Relaxed structures from a DFT study of these cases:
- O on N's site with added H near the interface of Si3N4 on the polar faces of Al0.25Ga0.75N
- O on N's site near the interface of Si3N4 on the polar faces of Al0.25Ga0.75N

They can include metastable forms and reference structures, such as a clean host or a free molecule. Learned potentials proposed many of the starting structures, and made any amorphous part.

A periodic cell (Al20Ga55H22N145OSi50, charge +1, net moment 1 μB), relaxed in r2SCAN:
293
Lattice="11.4786 0 0 -0.4415 11.4701 0 -0.3003 -0.2072 23.7841" pbc="T T T"
H 7.257 10.313 0.019
N 10.194 1.201 0.474
N 0.04 6.629 0.54
N 9.172 4.406 0.681
N 6.988 1.981 0.785
N 3.83 2.715 0.834
N 0.748 3.52 0.837
N 6.088 5.027 0.768
N 2.125 8.897 0.832
N 10.559 9.68 0.815
N 4.302 11.081 0.775
N 1.634 0.417 0.947
N 3.101 5.803 0.95
N 8.301 7.369 0.919
N 5.244 8.041 0.906
N 7.462 10.421 1.003
Ga 8.741 2.496 1.232
Al 0.401 1.678 1.348
Ga 10.137 7.855 1.317
Al 9.244 10.97 1.297
Ga 6.532 0.278 1.416
Ga 3.358 0.894 1.43
Ga 5.685 3.189 1.391
Ga 10.949 4.868 1.39
Ga 7.833 5.569 1.441
Al 4.764 6.268 1.444
Ga 1.791 7.048 1.359
Al 0.837 10.187 1.399
Ga 2.576 4.094 1.451
Ga 6.985 8.631 1.538
Ga 3.903 9.331 1.481
N 8.787 2.512 3.249
N 9.222 10.938 3.223
N 0.355 1.751 3.269
N 10.961 4.837 3.306
N 10.1 7.84 3.29
N 0.857 10.073 3.316
N 6.524 0.205 3.368
N 3.487 0.953 3.382
N 5.658 3.32 3.354
N 2.573 4.054 3.403
N 7.823 5.546 3.371
N 4.823 6.328 3.371
N 1.734 7.111 3.365
N 3.9 9.32 3.409
N 6.949 8.61 3.453
Ga 1.682 0.442 3.907
Ga 10.094 1.241 3.932
Ga 6.993 2.012 3.92
Ga 9.198 4.28 3.94
Al 3.04 5.827 3.913
Ga 10.541 9.653 3.9
Ga 3.9 2.752 3.98
Ga 0.804 3.512 3.956
Al 6.083 5.054 3.966
Ga -0.031 6.599 3.958
Ga 8.329 7.339 3.966
Al 5.214 8.077 4.005
Al 2.141 8.856 3.973
Ga 7.451 10.436 3.957
Ga 4.342 11.143 4.024
N 2.992 5.845 5.848
N 1.689 0.45 5.891
N 10.093 1.225 5.893
N 6.983 1.956 5.897
N 3.891 2.749 5.927
N 0.773 3.534 5.918
N 9.246 4.292 5.897
N 6.103 5.042 5.856
N -0.038 6.527 5.924
N 8.345 7.359 5.928
N 5.196 8.128 5.89
N 2.188 8.857 5.872
N 10.515 9.661 5.868
N 7.417 10.456 5.917
N 4.369 11.131 5.981
Ga 10.131 7.866 6.448
Al 6.543 0.215 6.524
Ga 8.754 2.493 6.504
Ga 5.665 3.255 6.525
Ga 2.567 4.05 6.514
Al 10.975 4.779 6.507
Ga 7.87 5.545 6.483
Ga 4.77 6.319 6.508
Al 1.717 7.104 6.477
Ga 6.974 8.648 6.491
Al 3.902 9.37 6.514
Ga 0.833 10.134 6.535
Ga 9.197 10.922 6.531
Ga 3.451 0.961 6.555
Ga 0.383 1.729 6.551
H 0.416 8.344 7.351
N 6.538 0.212 8.432
N 10.982 4.794 8.409
N 7.828 5.546 8.425
N 1.732 7.092 8.391
N 6.945 8.628 8.441
N 3.919 9.33 8.408
N 3.423 1 8.522
N 0.412 1.699 8.528
N 8.755 2.496 8.45
N 5.63 3.281 8.487
N 2.608 4.003 8.481
N 4.83 6.315 8.473
O 10.068 7.887 8.49
N 0.845 10.197 8.543
N 9.211 10.896 8.492
Ga 9.194 4.3 9.033
Ga 0.009 6.542 9.048
Ga 8.227 7.33 9.032
Al 5.212 8.091 9.029
Ga 10.082 1.24 9.113
Ga 6.976 1.995 9.094
Al 3.9 2.753 9.103
Ga 0.845 3.508 9.137
Al 6.1 5.022 9.05
Ga 3.043 5.794 9.099
Ga 2.169 8.865 9.135
Ga 7.42 10.412 9.094
Ga 4.31 11.137 9.068
Al 1.727 0.473 9.179
Ga 10.579 9.79 9.252
N 6.129 5.003 10.942
N -0.026 6.651 10.94
N 8.35 7.384 10.913
N 5.211 8.088 10.913
N 3.901 2.766 11.001
N 9.193 4.314 10.95
N 2.963 5.841 11.039
N 7.429 10.412 11.05
N 4.261 11.05 11.006
N 1.683 0.455 11.097
N 10.064 1.293 11.054
N 7.037 1.982 11.062
N 0.815 3.497 11.132
N 2.183 8.807 11.089
N 10.555 9.756 11.218
Ga 10.962 4.861 11.539
Ga 6.459 0.172 11.598
Al 8.782 2.579 11.584
Ga 5.667 3.229 11.639
Ga 7.857 5.615 11.592
Ga 4.784 6.274 11.564
Ga 10.094 7.903 11.615
Ga 6.978 8.601 11.572
Al 3.934 9.271 11.62
Ga 3.474 0.971 11.72
Al 0.347 1.706 11.662
Al 1.673 7.073 11.685
Ga 2.605 4.054 11.793
Ga 9.114 11.037 11.788
Ga 0.959 10.123 11.894
H 0.219 1.499 13.235
H 3.69 1.117 13.291
N 6.094 0.016 13.426
N 8.944 2.947 13.386
N 6.979 8.28 13.448
N 10.794 5.205 13.454
N 8.077 5.773 13.497
N 5.008 6.111 13.455
N 1.39 7.155 13.546
N 9.991 7.82 13.496
N 4.058 8.696 13.558
N 5.576 3.143 13.728
N 2.952 4.28 13.659
N 9.026 -0.006 13.804
N 1.572 9.834 13.817
H 6.549 3.397 13.943
H -0.016 4.537 13.879
Si 9.148 4.567 13.941
Si 8.393 7.418 14.015
Si 5.487 7.62 14.05
H 4.261 9.628 13.96
Si -0.214 6.844 14.125
Si 4.555 4.658 14.218
H 0.445 2.65 14.3
Si 2.383 8.344 14.323
H 9.326 10.973 14.365
Si 5.613 1.349 14.463
Si 6.958 11.185 14.491
Si 8.843 1.727 14.572
N 0.549 3.396 15
N 7.267 1.387 15.149
Si 2.172 3.902 15.124
Si 0.893 10.608 15.114
N 1.525 0.81 15.376
N 10.667 10.651 15.532
N 9.202 4.322 15.606
N 3.372 2.742 15.707
N 8.463 7.859 15.716
N 4.66 0.469 15.772
N 10.098 1.839 15.769
N 5.688 7.657 15.757
N 6.588 10.178 15.79
N 4.709 4.84 15.947
N -0.386 6.795 15.871
Si 10.618 3.46 16.033
N 2.805 8.047 16.006
Si -0.1 0.81 16.142
Si 3.022 1.182 16.145
H 9.036 5.11 16.217
N 1.948 5.258 16.246
Si 7.034 8.591 16.303
N 1.281 10.021 16.749
Si 4.539 3.349 16.844
Si 9.803 7.586 16.756
Si 4.369 7.93 16.752
Si 5.268 10.866 16.785
H 6.432 2.077 16.937
Si 0.499 5.753 17.01
Si 3.441 5.398 17.057
Si -0.371 10.198 17.155
N 4.241 9.578 17.386
N 11.075 4.211 17.472
Si 2.505 9.167 17.458
N 5.697 2.372 17.586
H 6.809 6.045 17.695
N 2.592 1.355 17.791
N 10.296 8.917 17.797
N -0.147 0.316 17.863
N 9.397 6.433 17.944
N 6.851 0.123 18.034
N 4.052 6.705 17.955
N 7.081 8.768 18.012
N 3.489 4.008 18.055
H 2.037 0.617 18.198
N 0.604 6.749 18.444
H 8.741 2.14 18.512
Si 7.925 5.991 18.652
Si 7.37 10.362 18.741
Si 2.668 2.735 18.795
Si 10.061 3.886 18.913
Si 5.914 1.279 19.015
N 9.642 2.206 18.98
N 8.354 4.428 19.2
Si 10.566 6.512 19.229
N 2.105 8.851 19.192
Si 10.359 0.685 19.279
N 8.976 10.672 19.364
Si 10.108 9.297 19.502
Si 6.499 8.125 19.577
Si 4.272 6.279 19.68
N 4.977 -0.062 19.813
N 1.293 3.028 19.825
Si 1.604 7.269 19.797
N 10.928 4.979 19.937
N 3.808 2.306 19.982
N 5.423 4.906 20.022
N 2.562 5.861 20.132
N 7.497 6.862 20.105
N 4.891 7.925 20.128
N 6.398 2.478 20.236
N 9.898 7.771 20.175
N 6.638 9.754 20.178
Si 7.108 4.046 20.297
N 2.139 0.32 20.365
Si 1.715 10.065 20.438
Si 1.125 4.655 20.471
N -0.03 9.889 20.457
Si 4.892 3.373 20.614
Si 3.771 0.744 20.652
Si 4.78 9.737 20.66
Si 1.124 1.597 20.909
N 10.985 0.937 20.999
H -0.39 10.702 20.973
Si 8.692 7.375 21.326
N 0.704 7.371 21.419
H 0.163 8.235 21.378
N 3.135 9.878 21.534
Si 7.26 10.094 21.775
N 8.364 0.284 22.014
N 7.345 4.324 22.037
N 0.774 4.83 22.187
N 9.545 6.031 22.22
N 8.206 8.747 22.184
H 7.558 0.833 22.335
N 4.069 0.944 22.332
N 4.504 3.651 22.271
N 5.529 10.148 22.266
Si 9.804 1.258 22.367
N 1.664 2.295 22.397
N 10.105 3.038 22.379
H 5.47 6.147 22.398
Si -0.164 6.242 22.498
Si 8.955 4.406 22.687
Si 5.762 4.754 22.795
Si 4.047 10.829 22.808
Si 3.419 2.415 22.896
Si 0.368 3.35 22.895
H 1.9 8.671 23.594
H 10.203 9.447 23.574
H 7.941 7.321 23.691
H 4.978 7.891 23.669

A periodic cell (Al20Ga55H22N145OSi50, charge +1, net moment 1 μB), relaxed in r2SCAN:
293
Lattice="11.4786 0 0 -0.4415 11.4701 0 -0.3003 -0.2072 23.7841" pbc="T T T"
H 7.268 10.311 0.014
N 10.193 1.188 0.473
N 0.037 6.616 0.538
N 9.171 4.392 0.678
N 6.989 1.969 0.78
N 3.83 2.703 0.833
N 0.747 3.508 0.836
N 6.085 5.013 0.767
N 2.121 8.883 0.822
N 10.557 9.664 0.81
N 4.297 11.07 0.772
N 1.632 0.404 0.939
N 3.096 5.789 0.942
N 8.295 7.349 0.909
N 5.232 8.027 0.894
N 7.462 10.41 1.001
Ga 8.741 2.48 1.231
Al 0.4 1.665 1.344
Ga 10.132 7.837 1.309
Al 9.245 10.953 1.299
Ga 6.528 0.267 1.408
Ga 3.355 0.882 1.427
Ga 5.685 3.174 1.389
Ga 2.575 4.081 1.448
Ga 10.947 4.854 1.389
Ga 7.83 5.55 1.438
Al 4.759 6.253 1.437
Ga 1.788 7.036 1.356
Al 0.837 10.173 1.39
Ga 6.976 8.613 1.513
Ga 3.894 9.318 1.478
N 9.224 10.909 3.228
N 0.353 1.732 3.268
N 8.79 2.486 3.253
N 10.96 4.816 3.303
N 10.095 7.807 3.277
N 0.86 10.057 3.305
N 6.517 0.191 3.358
N 3.485 0.937 3.379
N 5.66 3.296 3.353
N 2.574 4.037 3.398
N 7.821 5.516 3.364
N 4.82 6.306 3.362
N 1.734 7.096 3.36
N 6.934 8.585 3.426
N 3.889 9.303 3.408
Ga 1.681 0.424 3.905
Ga 10.097 1.215 3.929
Ga 6.997 1.991 3.922
Ga 9.2 4.256 3.943
Al 3.039 5.81 3.907
Ga 8.314 7.315 3.944
Ga 10.554 9.611 3.889
Ga 7.434 10.406 3.927
Ga 3.901 2.735 3.977
Ga 0.806 3.496 3.951
Al 6.079 5.032 3.961
Ga -0.027 6.575 3.957
Al 5.202 8.056 3.993
Al 2.132 8.839 3.982
Ga 4.337 11.124 4.02
N 6.096 5.015 5.85
N 2.992 5.827 5.839
N 1.692 0.436 5.888
N 10.108 1.179 5.91
N 6.998 1.931 5.906
N 3.897 2.732 5.924
N 0.78 3.52 5.908
N 9.254 4.259 5.904
N -0.021 6.511 5.919
N 8.311 7.322 5.893
N 5.168 8.105 5.876
N 2.151 8.839 5.892
N 10.546 9.582 5.851
N 7.395 10.418 5.878
N 4.366 11.108 5.978
Ga 10.107 7.786 6.417
Ga 9.198 10.854 6.423
Al 6.546 0.186 6.514
Ga 3.458 0.947 6.549
Ga 0.402 1.724 6.55
Ga 8.773 2.454 6.521
Ga 5.673 3.231 6.527
Ga 2.574 4.035 6.51
Al 10.986 4.762 6.511
Ga 7.863 5.511 6.475
Ga 4.765 6.294 6.504
Al 1.72 7.081 6.473
Ga 6.943 8.61 6.475
Al 3.88 9.349 6.515
Ga 0.818 10.126 6.542
H 9.093 9.281 8.053
O 10.016 7.625 8.34
N 9.094 10.273 8.29
N 6.552 0.185 8.428
N 10.998 4.761 8.413
N 7.808 5.479 8.415
N 1.7 7.108 8.37
N 6.887 8.542 8.43
N 3.9 9.318 8.411
N 3.465 1.009 8.517
N 0.505 1.765 8.518
N 8.807 2.435 8.477
N 5.657 3.25 8.489
N 2.642 4.019 8.476
N 4.813 6.286 8.468
N 0.861 10.237 8.528
Ga 9.207 4.283 9.032
Ga -0.024 6.548 9.015
Ga 8.222 7.26 9.006
Al 5.176 8.054 9.026
Ga 7.004 1.966 9.104
Al 3.923 2.761 9.101
Ga 0.889 3.556 9.146
Al 6.09 4.998 9.05
Ga 3.017 5.821 9.088
Ga 2.127 8.867 9.126
Ga 7.337 10.325 9.106
Ga 4.313 11.121 9.064
Al 1.783 0.507 9.174
Ga 10.227 1.345 9.238
Ga 10.64 10.29 9.416
N 6.129 5.013 10.944
N -0.033 6.678 10.921
N 8.353 7.402 10.89
N 5.206 8.094 10.912
N 3.908 2.783 11.002
N 9.192 4.334 10.953
N 2.957 5.865 11.034
N 4.269 11.057 11.005
N 1.701 0.483 11.102
N 7.044 1.99 11.072
N 0.827 3.53 11.143
N 2.171 8.832 11.088
N 7.441 10.43 11.05
N 10.084 1.369 11.169
N 10.56 9.831 11.3
Ga 10.961 4.893 11.537
Ga 6.462 0.18 11.604
Al 8.766 2.623 11.62
Ga 5.672 3.242 11.644
Ga 7.86 5.638 11.59
Ga 4.78 6.281 11.563
Ga 10.098 7.945 11.581
Ga 6.979 8.605 11.562
Al 3.929 9.276 11.613
Ga 3.495 0.99 11.72
Al 0.392 1.749 11.715
Al 1.662 7.095 11.674
Ga 2.614 4.082 11.795
Ga 0.979 10.153 11.934
Ga 9.103 11.086 11.853
H 3.722 1.137 13.296
H 0.307 1.528 13.282
N 6.096 0.03 13.431
N 8.911 2.98 13.418
N 6.978 8.3 13.44
N 10.788 5.225 13.454
N 8.073 5.8 13.497
N 5.009 6.123 13.455
N 1.387 7.175 13.54
N 9.99 7.842 13.475
N 4.057 8.707 13.555
N 5.577 3.157 13.729
N 2.956 4.294 13.662
N 9.019 0.018 13.829
N 1.585 9.853 13.834
H 6.551 3.404 13.947
H -0.021 4.559 13.879
Si 9.14 4.599 13.957
Si 8.396 7.445 14.006
Si 5.488 7.633 14.045
H 4.259 9.64 13.955
Si -0.219 6.867 14.116
Si 4.559 4.671 14.221
H 0.445 2.668 14.301
Si 2.386 8.354 14.324
H 9.32 10.998 14.392
Si 5.596 1.36 14.463
Si 6.949 11.203 14.505
Si 8.824 1.755 14.597
N 0.548 3.415 15.002
Si 2.173 3.915 15.125
Si 0.893 10.621 15.127
N 7.25 1.401 15.166
N 1.519 0.822 15.389
N 10.664 10.664 15.538
N 9.205 4.352 15.62
N 3.371 2.75 15.707
N 8.466 7.879 15.709
N 4.652 0.473 15.774
N 10.095 1.858 15.777
N 5.688 7.668 15.754
N 6.582 10.187 15.794
N 4.711 4.848 15.95
N -0.385 6.812 15.866
Si 10.619 3.479 16.035
N 2.805 8.056 16.006
Si -0.105 0.824 16.151
Si 3.02 1.192 16.15
H 9.055 5.137 16.24
N 1.951 5.271 16.246
Si 7.034 8.6 16.302
Si 4.538 3.356 16.846
Si 9.802 7.599 16.753
Si 4.369 7.938 16.752
N 1.277 10.028 16.757
Si 5.261 10.873 16.789
H 6.426 2.08 16.936
Si 0.5 5.768 17.007
Si 3.441 5.405 17.059
Si -0.375 10.209 17.161
N 4.239 9.583 17.389
N 11.079 4.223 17.475
Si 2.503 9.172 17.46
N 5.693 2.375 17.587
H 6.808 6.049 17.691
N 2.591 1.362 17.795
N 10.292 8.926 17.799
N -0.15 0.326 17.869
N 9.395 6.442 17.939
N 6.85 0.127 18.036
N 4.053 6.712 17.955
N 7.081 8.772 18.012
N 3.487 4.014 18.056
H 2.036 0.624 18.201
N 0.602 6.759 18.443
H 8.734 2.15 18.528
Si 7.925 5.996 18.648
Si 7.368 10.366 18.741
Si 2.666 2.742 18.797
Si 10.062 3.893 18.913
Si 5.912 1.283 19.016
N 9.642 2.214 18.984
N 8.354 4.434 19.197
Si 10.564 6.518 19.226
N 2.104 8.853 19.194
Si 10.355 0.691 19.284
N 8.973 10.677 19.366
Si 10.105 9.301 19.506
Si 6.498 8.128 19.576
Si 4.271 6.283 19.68
N 4.975 -0.06 19.812
N 1.29 3.03 19.825
Si 1.602 7.272 19.799
N 10.928 4.987 19.937
N 3.806 2.309 19.983
N 5.421 4.908 20.022
N 2.561 5.864 20.13
N 7.495 6.864 20.102
N 4.89 7.927 20.129
N 6.397 2.482 20.234
N 9.896 7.773 20.175
N 6.636 9.756 20.176
Si 7.107 4.051 20.294
N 2.138 0.321 20.363
Si 1.713 10.066 20.439
Si 1.123 4.657 20.471
N -0.032 9.89 20.46
Si 3.77 0.746 20.65
Si 4.891 3.375 20.614
Si 4.777 9.738 20.659
Si 1.124 1.597 20.908
N 10.984 0.935 21
H -0.39 10.704 20.975
Si 8.69 7.374 21.325
N 0.702 7.369 21.42
H 0.16 8.233 21.381
N 3.133 9.875 21.532
Si 7.256 10.094 21.774
N 8.362 0.283 22.013
N 7.344 4.322 22.035
N 0.773 4.826 22.186
N 9.542 6.027 22.219
N 8.203 8.746 22.182
H 7.556 0.832 22.337
N 4.069 0.94 22.33
N 4.503 3.647 22.271
N 5.527 10.147 22.265
Si 9.802 1.253 22.368
N 1.665 2.292 22.396
N 10.105 3.033 22.378
H 5.468 6.141 22.402
Si -0.167 6.237 22.497
Si 8.954 4.4 22.685
Si 5.761 4.748 22.795
Si 4.043 10.824 22.806
Si 3.419 2.41 22.894
Si 0.367 3.345 22.894
H 1.899 8.655 23.584
H 10.198 9.434 23.57
H 7.938 7.29 23.681
H 4.954 7.875 23.656

A periodic cell (Al20Ga55H22N145OSi50), relaxed in r2SCAN:
293
Lattice="11.4786 0 0 -0.4415 11.4701 0 -0.3003 -0.2072 23.7841" pbc="T T T"
H 7.281 10.347 0.008
N 10.191 1.194 0.472
N 0.034 6.624 0.532
N 9.166 4.397 0.668
N 6.984 1.974 0.776
N 3.824 2.708 0.828
N 0.744 3.512 0.829
N 6.079 5.019 0.756
N 2.116 8.896 0.826
N 10.554 9.674 0.813
N 4.297 11.076 0.772
N 1.628 0.409 0.939
N 3.095 5.796 0.924
N 8.292 7.364 0.907
N 5.228 8.038 0.889
N 7.465 10.426 0.997
Ga 8.735 2.487 1.238
Al 0.397 1.671 1.349
Ga 10.13 7.85 1.318
Al 9.246 10.963 1.313
Ga 6.528 0.274 1.422
Ga 3.351 0.888 1.431
Ga 5.68 3.181 1.387
Ga 2.571 4.092 1.446
Ga 10.942 4.859 1.382
Ga 7.825 5.559 1.424
Al 4.754 6.263 1.434
Ga 1.789 7.044 1.352
Al 0.83 10.181 1.406
Ga 6.971 8.634 1.51
Ga 3.891 9.327 1.485
N 8.786 2.498 3.25
N 9.226 10.922 3.234
N 0.35 1.742 3.265
N 5.652 3.307 3.345
N 10.956 4.823 3.289
N 7.811 5.521 3.341
N 1.738 7.108 3.347
N 10.091 7.826 3.282
N 0.848 10.066 3.319
N 6.522 0.196 3.369
N 3.483 0.945 3.377
N 2.567 4.05 3.393
N 4.816 6.322 3.356
N 6.926 8.615 3.418
N 3.885 9.316 3.41
Ga 1.677 0.436 3.917
Ga 10.094 1.226 3.947
Ga 6.99 2.004 3.928
Ga 9.194 4.273 3.941
Al 3.036 5.821 3.914
Ga -0.024 6.581 3.944
Ga 8.293 7.324 3.918
Ga 10.541 9.632 3.931
Ga 3.893 2.745 3.979
Ga 0.798 3.504 3.958
Al 6.073 5.043 3.958
Al 5.202 8.073 3.998
Al 2.128 8.85 3.988
Ga 7.452 10.424 3.964
Ga 4.338 11.136 4.03
N 6.085 5.025 5.84
N 2.99 5.838 5.84
N 8.27 7.33 5.837
N 1.688 0.447 5.887
N 10.098 1.198 5.904
N 6.983 1.945 5.899
N 3.886 2.742 5.92
N 0.771 3.525 5.911
N 9.246 4.285 5.892
N -0.011 6.516 5.882
N 5.176 8.124 5.88
N 2.154 8.849 5.892
N 10.531 9.597 5.909
N 7.431 10.444 5.922
N 4.369 11.121 5.984
Ga 10.072 7.773 6.361
Al 6.552 0.2 6.533
Ga 8.76 2.481 6.508
Ga 5.66 3.246 6.527
Ga 2.562 4.044 6.518
Al 10.979 4.781 6.52
Ga 7.852 5.532 6.483
Ga 4.765 6.31 6.507
Al 1.71 7.091 6.473
Ga 6.964 8.633 6.48
Al 3.883 9.36 6.522
Ga 3.451 0.958 6.559
Ga 0.386 1.725 6.565
Ga 0.828 10.14 6.568
Ga 9.223 10.883 6.569
O 9.878 7.253 8.121
N 6.559 0.195 8.438
N 8.754 2.485 8.448
N 11.005 4.73 8.417
N 7.756 5.473 8.415
N 1.683 7.115 8.367
N 6.952 8.614 8.43
N 3.916 9.327 8.412
N 3.458 1.024 8.521
N 0.428 1.694 8.538
N 5.622 3.264 8.484
N 2.611 4.013 8.481
N 4.807 6.315 8.469
N 0.917 10.279 8.524
N 9.254 10.893 8.53
Ga 9.192 4.3 9.014
Al 6.065 5.005 9.049
Ga -0.056 6.555 9.017
Ga 8.218 7.265 8.985
Al 5.214 8.091 9.02
Ga 10.09 1.25 9.124
Ga 6.979 1.988 9.091
Al 3.904 2.77 9.103
Ga 0.847 3.504 9.141
Ga 2.997 5.829 9.082
Ga 2.132 8.877 9.122
Ga 7.459 10.393 9.105
Ga 4.321 11.132 9.062
Al 1.772 0.505 9.182
Ga 10.689 9.919 9.404
H 10.813 8.402 9.486
N 9.189 4.329 10.941
N 6.129 5.021 10.941
N -0.028 6.637 10.942
N 8.377 7.413 10.877
N 5.218 8.1 10.907
N 3.911 2.793 11.004
N 2.958 5.863 11.03
N 4.269 11.061 11.005
N 1.721 0.496 11.115
N 10.067 1.333 11.064
N 7.037 1.992 11.062
N 0.822 3.507 11.141
N 2.167 8.833 11.092
N 7.453 10.429 11.063
N 10.581 9.905 11.422
Ga 10.961 4.872 11.53
Ga 6.472 0.174 11.59
Al 8.779 2.603 11.579
Ga 5.679 3.251 11.637
Ga 7.873 5.646 11.568
Ga 4.78 6.287 11.551
Ga 10.131 7.981 11.575
Ga 6.998 8.611 11.552
Al 3.929 9.277 11.602
Ga 3.507 1 11.71
Al 0.356 1.724 11.668
Al 1.658 7.09 11.668
Ga 2.601 4.078 11.782
Ga 9.119 11.096 11.857
Ga 0.977 10.174 11.953
H 0.217 1.514 13.242
H 3.811 1.169 13.302
N 6.09 0.011 13.419
N 8.926 2.96 13.389
N 4.999 6.121 13.449
N 6.98 8.286 13.435
N 10.789 5.207 13.454
N 8.071 5.785 13.484
N 1.388 7.172 13.543
N 9.99 7.822 13.477
N 4.061 8.699 13.552
N 5.57 3.163 13.719
N 2.946 4.286 13.656
N 9.006 0.027 13.837
N 1.609 9.854 13.848
H -0.023 4.54 13.875
Si 9.14 4.58 13.932
H 4.263 9.635 13.945
H 6.541 3.405 13.951
Si 8.398 7.428 13.994
Si 5.49 7.627 14.035
Si -0.22 6.852 14.107
Si 4.55 4.668 14.207
H 0.433 2.655 14.293
Si 2.39 8.348 14.32
Si 5.56 1.349 14.425
H 9.307 11 14.384
Si 6.938 11.21 14.5
Si 8.809 1.75 14.583
N 0.543 3.393 15.003
N 7.225 1.408 15.147
Si 2.165 3.904 15.117
Si 0.894 10.613 15.128
N 1.511 0.816 15.382
N 10.664 10.652 15.537
N 9.193 4.333 15.6
N 3.364 2.741 15.703
N 5.685 7.662 15.748
N 8.461 7.869 15.705
N 4.638 0.46 15.767
N 10.078 1.848 15.777
N 6.577 10.185 15.789
N 4.702 4.841 15.941
N -0.389 6.801 15.863
Si 10.607 3.468 16.025
N 2.803 8.047 16.008
Si -0.117 0.816 16.139
Si 3.012 1.182 16.145
H 9.034 5.124 16.21
N 1.942 5.258 16.244
Si 7.031 8.596 16.29
Si 9.799 7.592 16.744
Si 4.369 7.931 16.746
Si 4.532 3.349 16.835
N 1.277 10.029 16.764
Si 5.254 10.868 16.777
H 6.409 2.063 16.914
Si 3.436 5.398 17.05
Si 0.492 5.759 17
Si -0.376 10.205 17.159
N 4.239 9.576 17.389
N 11.065 4.216 17.466
Si 2.503 9.164 17.456
N 5.687 2.366 17.576
H 6.803 6.047 17.684
N 2.584 1.356 17.791
N 10.29 8.92 17.795
N -0.158 0.322 17.864
N 9.39 6.439 17.935
N 6.846 0.123 18.03
N 4.051 6.703 17.95
N 7.078 8.769 18.004
N 3.485 4.008 18.05
H 2.022 0.622 18.193
N 0.598 6.75 18.44
H 8.739 2.141 18.5
Si 7.92 5.994 18.641
Si 7.363 10.361 18.733
Si 2.66 2.737 18.79
Si 10.053 3.888 18.904
Si 5.909 1.279 19.005
N 9.632 2.208 18.983
N 8.346 4.43 19.189
Si 10.559 6.513 19.22
N 2.102 8.846 19.192
Si 10.349 0.686 19.278
N 8.968 10.671 19.363
Si 10.101 9.296 19.498
Si 6.493 8.125 19.568
Si 4.266 6.278 19.672
N 4.97 -0.061 19.807
N 1.283 3.027 19.818
Si 1.597 7.266 19.794
N 10.919 4.98 19.93
N 3.796 2.307 19.981
N 5.416 4.904 20.015
N 2.556 5.858 20.126
N 7.49 6.861 20.096
N 4.886 7.923 20.124
N 6.39 2.479 20.225
N 9.892 7.769 20.17
N 6.63 9.753 20.17
Si 7.1 4.047 20.286
N 2.133 0.316 20.361
Si 1.71 10.061 20.434
Si 1.115 4.653 20.465
N -0.036 9.886 20.453
Si 3.765 0.743 20.646
Si 4.885 3.371 20.607
Si 4.773 9.737 20.654
Si 1.118 1.594 20.903
N 10.979 0.932 20.996
H -0.395 10.702 20.967
Si 8.685 7.37 21.318
N 0.697 7.366 21.415
H 0.156 8.231 21.375
N 3.13 9.875 21.53
Si 7.252 10.09 21.768
N 8.359 0.28 22.011
N 7.339 4.32 22.026
N 0.765 4.825 22.179
N 9.537 6.025 22.211
N 8.198 8.743 22.173
H 7.555 0.824 22.347
N 4.065 0.94 22.326
N 4.498 3.647 22.263
N 5.523 10.146 22.259
Si 9.799 1.252 22.37
N 1.66 2.292 22.389
N 10.1 3.031 22.371
H 5.465 6.141 22.388
Si -0.172 6.237 22.495
Si 8.949 4.398 22.678
Si 5.755 4.749 22.787
Si 4.042 10.826 22.806
Si 3.414 2.41 22.891
Si 0.363 3.344 22.89
H 1.891 8.678 23.589
H 10.2 9.448 23.573
H 7.94 7.314 23.679
H 4.947 7.888 23.652
